Simulation summary

## three-coordinated Si bonded to one Ge, one O and one Si near the interface of HfO₂/SiO₂ on Si₀.₅Ge₀.₅(001) biaxially strained to Si, 0.7 Å into the Si0.5Ge0.5 from interface 1, the upper (001) face of Si0.5Ge0.5 against SiO2, total charge 0, reaction: Si• + HCl → Si-Cl + H
RPBE results
remark: one path at one site in one model; the released atom ends up bonded, not free; not checked against measurements
formation energy of the initial state from the neutral dangling bond and gas-phase HCl: 1.46 eV